r2SCAN+rVV10 predicts that an O atom (in C4H11OSi; bonded to C and Si; accepting 2 H bonds from O) of the adsorbed product of the step O-H* + SiMe3(OEt) → O-SiMe2(OEt)* + CH4 on α-cristobalite SiO2(101) surface with 4.9 single silanol groups per nm² (0.61 nm⁻² coverage) (remark: the product may have lower forms) has a bond length O-C of 1.45 Å, a bond length O-Si of 1.68 Å, a shortest hydrogen-bond length from H to its acceptor (accepted from O) of 1.84 Å and a height above the adsorbate-free surface's top heavy atom of 1.2 Å.
r2SCAN+rVV10 gives an O atom (bonded to C; one of 6 alike) of gaseous hexacarbonylmolybdenum (Mo(CO)6) (isolated molecular species) a bond length O-C of 1.14 Å.
r2SCAN+rVV10 gives an O atom (bonded to C and Hf; one of 4 alike) of intact adsorbed Hf(OEt)4 on β-Si3N4(0001) slab terminated by 6.0 NH2 and 6.0 NH per square nanometer of surface (0.67 nm⁻² coverage) a bond length O-C of 1.40 Å, a bond length O-Hf of 1.95 Å and a height above the adsorbate-free surface's top heavy atom of 2.4 Å.
r2SCAN+rVV10 gives an O atom (in C4O4W; bonded to C; one of 4 alike) of the adsorbed product of the step W(CO)5* → W(CO)4* + CO* (earlier: W(CO)6 dissociates at its bond to CO) on pristine Ir(111) (0.98 nm⁻² coverage) (remark: the product may have lower forms) a bond length O-C of 1.15 Å and a height above the adsorbate-free surface's top heavy atom of 3.1 Å.